{"formula": "RbNa₂Au₃BiSb", "sg": "R3m", "xc": "LDA", "formation energy referenced to the R-3m phases of RbNa₂Au₃Bi₂ and RbNa₂Au₃Sb₂ [meV/atom]": 1.544}